Q: What does HSE06 give for interstitial Ag in beta-Si3N4 (space group P63/m) (charge 0, spin 1/2, about C3h symmetry)?
A: The combined contribution of all silver atoms to the net spin magnetisation is 0.43 electrons, the combined contribution of all nitrogen atoms to the net spin magnetisation is 0.46 electrons and the combined contribution of all silicon atoms to the net spin magnetisation is 0.11 electrons.